compound  case  method  remark  result
alpha-As2Te3  Nb atom occupying an As lattice site (NbAs), 4i Wyckoff site, 6 Te neighbours, mean distance 2.87 Å  HSE06  spin-orbit coupling matters here, and is left out; less sure for a partly filled d or f shell; a charge may not be stable; this method missed its lab check  (1+/2+) level relative to the valence band maximum 0.22 eV; (1+/2+) level's depth below the conduction band minimum 0.51 eV
aqueous complex formation ([Hg(C2H7NO)(H2O)3]^2+ + C2H7NO = [Hg(C2H7NO)2]^2+ + 3 H2O)  ligand, in any protonation state: ethanolamine  PBE0-D3(BJ)/SMD//B3LYP-D4 with no outer waters  the same calculation in ωB97M-V/SMD missed its lab check; the method's mean absolute error on like measurements is 10.0 log units  log10 of the complex formation constant at 25 °C 16.8
the aqueous cleavage of the Hf-O bond of Hf(OH)3-OHf(OH)3 (a cluster model of HfO2) by HF2⁻  4 further explicit waters, etchant at 1 mol/L, a path on which the metal first binds the new group  ωB97M-V/SMD//B3LYP-D4  this method missed its lab check; includes the metal's uptake of water; the metal may hold too few waters; forms with a further bridge, which can be much lower, were left out  free energy of the product complex with respect to the isolated reactants at 25 °C -170.0 kJ/mol
initially bare diamond(100), with symmetric dimers (2×1), after adsorbing 11.9 Cl per nm²  1.01 nm² cell  r2SCAN+rVV10  from a provisional projection; r2SCAN+rVV10's magnetism here may be an artefact  arithmetic mean of the Cl-C ICOHP over added Cl atoms bonded to 1 C -8.62 eV; average covalent bond order ICOBI between Cl and C for newly added Cl bonded to 1 C 0.99